Simulation summary

DD-PBE0 on HSE06 geometries gives gallium-site silver in InGaZnO₄ (IGZO) [P2/m] (Ga and Zn ordered in rows, charge -1, spin 1/2, about Cs symmetry, nucleus: O with 1 Ag at 2.09 Å and 3 In at 2.16 to 2.19 Å, 2.09 Å from the atom with the most spin) an isotropic ¹⁷O hyperfine coupling a of -53.4 MHz, an axial ¹⁷O hyperfine coupling b (A∥ = a + 2b) of -19.8 MHz, a quadrupole coupling eQVzz/h of ¹⁷O of -2.03 MHz and a net spin on the atom (in its Voronoi cell) of 0.118 electrons.